Pb1 Sn2 Te3 (space group #71), (010) surface plane, 6.3 Å film; HISS+SOC; electron affinity: 3.58 eV
SrBe2PAs (space group I4mm), (100) surface, 5.6 Å film; r2SCAN (remark: doubtful: the cells may differ in a second way, such as a distortion that only some of them made, so their differences needn't come from the stated change); electron affinity: 3.82 eV